Computed values

We ran DFT-PBEsol on Hf2Sn [I4/mmm] and found that its elastic constant C13 is 83.02 GPa, its elastic constant C33 is 189.4 GPa, its elastic constant C44 is 93.24 GPa and its Poisson's ratio (Voigt–Reuss–Hill average) is 0.323. When B2NP [I-42d] is calculated with DFT-PBEsol, the elastic constant C13 is 126.2 GPa, the elastic constant C33 is 462.4 GPa, the elastic constant C44 is 258.8 GPa, the Poisson's ratio (Voigt–Reuss–Hill average) is 0.146, the empirically estimated Vickers hardness is 34.01 GPa and the longitudinal sound speed in the polycrystalline material is 12.93 km s⁻¹. We ran DFT-PBEsol on CaPdTe [P-6m2] and found that its elastic constant C13 is 24.63 GPa, its elastic constant C33 is 81.13 GPa, its elastic constant C44 is 18.03 GPa, its free-carrier plasma energy averaged over all directions is 2.356 eV, its intraband plasma frequency ω_p (E ∥ ab) is 2.464 eV and its intraband plasma frequency ω_p (E ∥ c) is 2.124 eV. When Mg₂HgZn₂Se₅ [R3m, no. 160] is calculated with DFT-PBEsol, the elastic constant C13 is 36.84 GPa, the elastic constant C33 is 93.17 GPa, the elastic constant C44 is 14.11 GPa, the Poisson's ratio (Voigt–Reuss–Hill average) is 0.352, the longitudinal sound speed in the polycrystalline material is 3.875 km s⁻¹ and the shear sound speed (polycrystalline) is 1.852 km s⁻¹. When RbLiTeBr6 [P312] is calculated with PBEsol+D3 (remark: doubtful: it relaxed to a cell whose proportions differ from the given one's by over 8%), the elastic constant C13 is 11.10 GPa, the elastic constant C33 is 17.44 GPa, the elastic constant C44 is 5.63 GPa, the Poisson's ratio (Voigt–Reuss–Hill average) is 0.387, the longitudinal sound speed in the polycrystalline material is 2.361 km s⁻¹ and the shear sound speed (polycrystalline) is 1.012 km s⁻¹. We ran DFT-PBEsol on ScZn3InO6 [R3m] and found that its elastic constant C13 is 93.49 GPa, its elastic constant C33 is 227.3 GPa, its elastic constant C44 is 43.85 GPa, its Poisson's ratio (Voigt–Reuss–Hill average) is 0.352, its longitudinal sound speed in the polycrystalline material is 6.241 km s⁻¹ and its shear sound speed (polycrystalline) is 2.979 km s⁻¹. We ran WC on RbLi2P [R-3m] and found that its elastic constant C13 is -0.05 GPa, its elastic constant C33 is 41.37 GPa, its elastic constant C44 is 5.65 GPa and its Poisson's ratio (Voigt–Reuss–Hill average) is 0.223. When Mg₂TaIn [P4/mmm, no. 123] is calculated with hybrid DFT (HSE06), the elastic constant C13 is 46.10 GPa, the elastic constant C33 is 154.2 GPa, the elastic constant C44 is 65.06 GPa, the Poisson's ratio (Voigt–Reuss–Hill average) is 0.222, the longitudinal sound speed in the polycrystalline material is 4.784 km s⁻¹ and the shear sound speed (polycrystalline) is 2.860 km s⁻¹. When ZnSiO₃ [R3̄c, no. 167] is calculated with DFT-PBEsol, the elastic constant C13 is 71.76 GPa, the elastic constant C33 is 146.6 GPa, the elastic constant C44 is 28.20 GPa, the Poisson's ratio (Voigt–Reuss–Hill average) is 0.351, the longitudinal sound speed in the polycrystalline material is 6.393 km s⁻¹ and the shear sound speed (polycrystalline) is 3.061 km s⁻¹. When KScTe₂ [P6₃/mmc, no. 194] is calculated with DFT (LDA), the elastic constant C13 is 23.03 GPa, the elastic constant C33 is 62.76 GPa, the elastic constant C44 is 23.50 GPa, the Poisson's ratio (Voigt–Reuss–Hill average) is 0.255, the longitudinal sound speed in the polycrystalline material is 3.736 km s⁻¹ and the shear sound speed (polycrystalline) is 2.141 km s⁻¹. When RbCuS [P6₃/mmc, no. 194] is calculated with HSE03, the elastic constant C13 is 14.95 GPa, the elastic constant C33 is 61.82 GPa, the elastic constant C44 is 18.17 GPa, the Poisson's ratio (Voigt–Reuss–Hill average) is 0.239, the longitudinal sound speed in the polycrystalline material is 4.217 km s⁻¹ and the shear sound speed (polycrystalline) is 2.470 km s⁻¹. When BaSrAg₂Te₂F₂ [P4mm, no. 99] is calculated with DFT-PBEsol, the elastic constant C13 is 41.07 GPa, the elastic constant C33 is 54.57 GPa, the elastic constant C44 is 22.98 GPa, the Poisson's ratio (Voigt–Reuss–Hill average) is 0.321, the longitudinal sound speed in the polycrystalline material is 3.425 km s⁻¹ and the shear sound speed (polycrystalline) is 1.759 km s⁻¹. When Hf₂SnPtS₈ [P3m1, no. 156] is calculated with rVV10, the elastic constant C13 is 16.25 GPa, the elastic constant C33 is 38.26 GPa, the elastic constant C44 is 11.31 GPa and the Poisson's ratio (Voigt–Reuss–Hill average) is 0.246. When Cd5SSe4 [R3m] is calculated with DFT (LDA), the elastic constant C13 is 46.45 GPa, the elastic constant C33 is 93.44 GPa, the elastic constant C44 is 13.54 GPa, the Poisson's ratio (Voigt–Reuss–Hill average) is 0.382, the longitudinal sound speed in the polycrystalline material is 3.845 km s⁻¹ and the shear sound speed (polycrystalline) is 1.682 km s⁻¹. When ScAl3O6 [P-6m2] is calculated with DFT-PBEsol, the elastic constant C13 is 93.88 GPa, the elastic constant C33 is 334.1 GPa, the elastic constant C44 is 92.73 GPa, the Poisson's ratio (Voigt–Reuss–Hill average) is 0.359, the longitudinal sound speed in the polycrystalline material is 8.784 km s⁻¹ and the shear sound speed (polycrystalline) is 4.119 km s⁻¹. When Hf2MoRu [P4/mmm] is calculated with DFT-PBEsol, the elastic constant C13 is 124.5 GPa, the elastic constant C33 is 316.7 GPa, the elastic constant C44 is 80.93 GPa, the free-carrier plasma energy averaged over all directions is 6.550 eV, the intraband plasma frequency ω_p (E ∥ ab) is 6.711 eV and the intraband plasma frequency ω_p (E ∥ c) is 6.214 eV. When Li₂ScBS₄ [I4̄, no. 82] is calculated with DFT-PBEsol, the elastic constant C13 is 46.17 GPa, the elastic constant C33 is 65.99 GPa, the elastic constant C44 is 19.99 GPa, the Poisson's ratio (Voigt–Reuss–Hill average) is 0.364, the longitudinal sound speed in the polycrystalline material is 5.586 km s⁻¹ and the shear sound speed (polycrystalline) is 2.583 km s⁻¹. We ran DFT-PBEsol on CsReCl₆ [R3̄, no. 148] and found that its elastic constant C13 is 5.45 GPa, its elastic constant C33 is 25.31 GPa, its elastic constant C44 is 3.87 GPa, its highest spin moment of any atom is 1.248 Bohr magnetons, its Poisson's ratio (Voigt–Reuss–Hill average) is 0.308 and its longitudinal sound speed in the polycrystalline material is 2.060 km s⁻¹. When TiPdGe [P6̄m2, no. 187] is calculated with DFT-PBEsol, the elastic constant C13 is 93.02 GPa, the elastic constant C33 is 226.7 GPa, the elastic constant C44 is 60.63 GPa, the free-carrier plasma energy averaged over all directions is 3.679 eV, the intraband plasma frequency ω_p (E ∥ ab) is 2.611 eV and the intraband plasma frequency ω_p (E ∥ c) is 5.194 eV. We ran rVV10 on CaZnAsI [R3̄m, no. 166] and found that its elastic constant C13 is 13.90 GPa, its elastic constant C33 is 43.60 GPa, its elastic constant C44 is 8.95 GPa and its Poisson's ratio (Voigt–Reuss–Hill average) is 0.278. We ran DFT-PBEsol on AuRhO₂ [P6₃/mmc, no. 194] and found that its elastic constant C13 is 165.6 GPa, its elastic constant C33 is 376.6 GPa, its elastic constant C44 is 32.61 GPa, its Poisson's ratio (Voigt–Reuss–Hill average) is 0.381, its longitudinal sound speed in the polycrystalline material is 4.844 km s⁻¹ and its shear sound speed (polycrystalline) is 2.124 km s⁻¹. We ran HISS on YCuP [P6̄m2, no. 187] and found that its elastic constant C13 is 52.07 GPa, its elastic constant C33 is 185.4 GPa, its elastic constant C44 is 81.57 GPa, its Poisson's ratio (Voigt–Reuss–Hill average) is 0.216, its longitudinal sound speed in the polycrystalline material is 6.230 km s⁻¹ and its shear sound speed (polycrystalline) is 3.748 km s⁻¹. We ran DFT-PBEsol on Cs₂ZnCl₄ [I4/mmm, no. 139] and found that its elastic constant C13 is 12.43 GPa, its elastic constant C33 is 35.94 GPa, its elastic constant C44 is 4.27 GPa, its Poisson's ratio (Voigt–Reuss–Hill average) is 0.314, its longitudinal sound speed in the polycrystalline material is 2.828 km s⁻¹ and its shear sound speed (polycrystalline) is 1.473 km s⁻¹. When In₂SnF₄ [I4/mmm, no. 139] is calculated with r²SCAN+rVV10, the elastic constant C13 is 22.21 GPa, the elastic constant C33 is 44.05 GPa, the elastic constant C44 is 21.18 GPa and the Poisson's ratio (Voigt–Reuss–Hill average) is 0.286. We ran DFT-PBEsol on LaGaAl [P6̄m2, no. 187] and found that its elastic constant C13 is 40.90 GPa, its elastic constant C33 is 86.85 GPa, its elastic constant C44 is 57.50 GPa, its free-carrier plasma energy averaged over all directions is 3.703 eV, its intraband plasma frequency ω_p (E ∥ ab) is 4.002 eV and its intraband plasma frequency ω_p (E ∥ c) is 3.018 eV. We ran DFT (LDA) on SnGe2SeTe2 [P3m1] and found that its elastic constant C13 is 27.73 GPa, its elastic constant C33 is 53.63 GPa, its elastic constant C44 is 40.30 GPa and its Poisson's ratio (Voigt–Reuss–Hill average) is 0.214. When CaAl2C2 [P-3m1] is calculated with DFT-PBEsol, the elastic constant C13 is 49.15 GPa, the elastic constant C33 is 245.1 GPa, the elastic constant C44 is 109.3 GPa, the Poisson's ratio (Voigt–Reuss–Hill average) is 0.164, the longitudinal sound speed in the polycrystalline material is 9.585 km s⁻¹ and the shear sound speed (polycrystalline) is 6.077 km s⁻¹. We ran DFT (r2SCAN) on CaMg5As4 [P-3m1] and found that its elastic constant C13 is 27.23 GPa, its elastic constant C33 is 99.88 GPa, its elastic constant C44 is 32.31 GPa, its Poisson's ratio (Voigt–Reuss–Hill average) is 0.265, its longitudinal sound speed in the polycrystalline material is 5.381 km s⁻¹ and its shear sound speed (polycrystalline) is 3.043 km s⁻¹. We ran DFT-PBEsol on LiSrP [R3̄m, no. 166] and found that its elastic constant C13 is 21.39 GPa, its elastic constant C33 is 77.74 GPa, its elastic constant C44 is 7.76 GPa, its Poisson's ratio (Voigt–Reuss–Hill average) is 0.316, its longitudinal sound speed in the polycrystalline material is 4.677 km s⁻¹ and its shear sound speed (polycrystalline) is 2.426 km s⁻¹. When LiBiSSe [R3m] is calculated with DFT-PBEsol, the elastic constant C13 is 25.08 GPa, the elastic constant C33 is 62.88 GPa, the elastic constant C44 is 22.73 GPa, the Poisson's ratio (Voigt–Reuss–Hill average) is 0.256, the longitudinal sound speed in the polycrystalline material is 3.563 km s⁻¹ and the shear sound speed (polycrystalline) is 2.041 km s⁻¹. We ran DFT-PBEsol on hcp K and found that its elastic constant C13 is 1.71 GPa, its elastic constant C33 is 7.39 GPa, its elastic constant C44 is 1.07 GPa, its Poisson's ratio (Voigt–Reuss–Hill average) is 0.334, its longitudinal sound speed in the polycrystalline material is 2.475 km s⁻¹ and its shear sound speed (polycrystalline) is 1.237 km s⁻¹. In the lab, K (Im-3m) shows a transverse speed of sound of 1.22 km/s (293 K). In the lab, K (bcc, Im-3m) shows a Poisson's ratio of 0.35 and a longitudinal speed of sound of 2600 m/s, or 2.6 km/s (293 K). When TiSiC₂ [P4̄m2, no. 115] is calculated with DFT-PBEsol, the elastic constant C13 is 138.2 GPa, the elastic constant C33 is 300.5 GPa, the elastic constant C44 is 47.23 GPa, the Poisson's ratio (Voigt–Reuss–Hill average) is 0.363, the longitudinal sound speed in the polycrystalline material is 8.628 km s⁻¹ and the shear sound speed (polycrystalline) is 4.006 km s⁻¹.